Calculated properties

crystal; case; functional; remark; result
gaseous Hf(vinyl)(OMe)3; name: trimethoxo(vinyl)hafnium; ωB97M-V//ωB97X-D3(BJ); -; cation relaxation energy (E_relaxed − E_neutral geometry) -1.08 eV
gaseous Ta(NEt)Cl3; name: trichloro(ethylimido)tantalum; ωB97M-V//ωB97X-D3(BJ); -; "cation relaxation energy (E_relaxed − E_neutral geometry) -0.50 eV; energy of the relaxed anion relative to the anion at the neutral geometry -0.47 eV"
gaseous ClO2F; name: fluorodioxochlorine; ωB97M-V//ωB97X-D3(BJ); -; "energy of the optimised cation (weakly bound fragments) relative to the cation at the neutral geometry -0.36 eV; change in the anion's energy on relaxing from the neutral's geometry (the anion is much stretched) -1.98 eV"
gaseous Bi(SH)2; name: bis(sulfanyl)bismuth; ωB97M-V//ωB97X-D3(BJ); -; "cation relaxation energy (E_relaxed − E_neutral geometry) -0.43 eV; energy of the relaxed anion relative to the anion at the neutral geometry -0.36 eV"
gaseous NBr; name: nitrogen monobromide; ωB97M-V//ωB97X-D3(BJ); spin-contaminated; cation relaxation energy (E_relaxed − E_neutral geometry) -0.26 eV
gaseous WO2(OEt)2; name: diethoxodioxotungsten; ωB97M-V//ωB97X-D3(BJ); -; cation relaxation energy (E_relaxed − E_neutral geometry) -0.60 eV
gaseous RuI(CO)2; name: dicarbonyliodoruthenium; ωB97M-V//ωB97X-D3(BJ); -; "cation relaxation energy (E_relaxed − E_neutral geometry) -0.55 eV; energy of the relaxed anion relative to the anion at the neutral geometry -0.18 eV"
gaseous TiCl2(OEt); name: dichloro(ethoxo)titanium; ωB97M-V//ωB97X-D3(BJ); -; cation relaxation energy (E_relaxed − E_neutral geometry) -0.34 eV
gaseous Hf(NMe2)2; name: bis(dimethylamido)hafnium; ωB97M-V//ωB97X-D3(BJ); -; cation relaxation energy (E_relaxed − E_neutral geometry) -0.20 eV
gaseous GaHCl; name: chlorohydridogallium; ωB97M-V//ωB97X-D3(BJ); -; "cation relaxation energy (E_relaxed − E_neutral geometry) -1.19 eV; energy of the relaxed anion relative to the anion at the neutral geometry -0.52 eV"
gaseous AlCl2(OH2); name: aquadichloroaluminium; ωB97M-V//ωB97X-D3(BJ); -; "cation relaxation energy (E_relaxed − E_neutral geometry) -1.48 eV; anion relaxation energy, E(relaxed) − E(at neutral geometry), for an anion in loosely bound fragments -0.94 eV"
gaseous GaMe2(SMe); name: (methanethiolato)dimethylgallium; ωB97M-V//ωB97X-D3(BJ); -; cation relaxation energy (E_relaxed − E_neutral geometry) -0.46 eV